Computed values

With PW6B95-D3(BJ)//ωB97X-D3(BJ), we obtain for the gas-phase formation of W(CH$_3$)$_2$F$_4$ and Al(CH$_3$)$_2$F from W(CH$_3$)F$_5$ and Al(CH$_3$)$_3$ via ligand exchange (remark: not checked against measurements) an enthalpy of reaction at 298 K of -82.5 kJ/mol.

With CCSD(T)//ωB97X-D3(BJ), we obtain for the gas-phase reaction MoO$_2$I$_2$ + HN(CH$_3$)$_2$ → MoO$_2$(N(CH$_3$)$_2$)I + HI (remark: the same calculation in ωB97M-V missed its lab check on transition metals' reaction enthalpies) an enthalpy of reaction at 298 K of 9.6 kJ/mol.

Calculations on the gas-phase protolysis Ni(CH2CHCH2)Cp + CH3C(O)OH → Ni(CH3C(O)O)Cp + CH3CHCH2 with PBE0-D3(BJ)//ωB97X-D3(BJ) (remark: the same calculation in ωB97M-V missed its lab check on transition metals' reaction enthalpies) yield an enthalpy of reaction at 298 K of -47.5 kJ/mol.

Calculations on the gas-phase oxidative addition Ru(CH3)Cp(CO) + CH3CH2I → Ru(C2H5)(CH3)CpI(CO) with ωB97M-V//ωB97X-D3(BJ) (remark: this method missed its lab check on transition metals' reaction enthalpies) yield an enthalpy of reaction at 298 K of -97.2 kJ/mol, a Gibbs free energy of reaction at 100 °C and 1 bar of -20.1 kJ/mol, a Gibbs free energy of reaction at 200 °C and 1 bar of 0.5 kJ/mol, a Gibbs free energy of reaction at 300 °C and 1 bar of 20.9 kJ/mol and a Gibbs free energy of reaction at 400 °C and 1 bar of 41.2 kJ/mol.

Calculations on the gas-phase protolysis Al(N(CH3)2)3 + PH3 → Al(N(CH3)2)2(PH2) + HN(CH3)2 with ωB97M-V//ωB97X-D3(BJ) yield an enthalpy of reaction at 298 K of 39.5 kJ/mol, a Gibbs free energy of reaction at 100 °C and 1 bar of 23.3 kJ/mol, a Gibbs free energy of reaction at 200 °C and 1 bar of 18.9 kJ/mol, a Gibbs free energy of reaction at 300 °C and 1 bar of 14.4 kJ/mol and a Gibbs free energy of reaction at 400 °C and 1 bar of 10.0 kJ/mol.

With r2SCAN-D4//ωB97X-D3(BJ), we obtain for the insertion Nb(CH$_3$)$_3$Cl$_2$(g) + SiCl$_2$(g) → Nb(SiCl$_2$CH$_3$)(CH$_3$)$_2$Cl$_2$(g) (remark: the same calculation in ωB97M-V missed its lab check on transition metals' reaction enthalpies) an enthalpy of reaction at 298 K of -187.7 kJ/mol.

Calculations on the reaction of RuHCl$_3$ with H$_2$ to form RuH$_2$Cl$_2$ and HCl in the gas phase with PW6B95-D3(BJ)//ωB97X-D3(BJ) (remark: the same calculation in ωB97M-V missed its lab check on transition metals' reaction enthalpies; a ground state's spin is unsure) yield an enthalpy of reaction at 298 K of 0.5 kJ/mol.

Calculations on the reaction CpRh(C2H4)2(g) + CH$_3$CH$_2$OH(g) → Rh(CH$_3$CH$_2$O)(C$_2$H$_4$)$_2$(g) + C5H6(g) with r2SCAN-D4//ωB97X-D3(BJ) (remark: the same calculation in ωB97M-V missed its lab check on transition metals' reaction enthalpies) yield an enthalpy of reaction at 298 K of 149.2 kJ/mol.